Calculated properties

Formula, Symmetry, Theory, Calculated band gap E_g [eV]
spinel In2MgO4, "Fd-3m, #227", rVV10, 1.7
Al2PSb, R3m, LDA, 0.5